Calculated properties

orthorhombic La2ScAl3O9 in Cmmm, at 4 gigapascals; GGA-PBE; longest distance from Sc to its first shell of neighbours 2.651 Å; change in volume -1.955 %
ScTaO4 in Cmc21; r²SCAN; longest distance from Sc to its first shell of neighbours 2.532 Å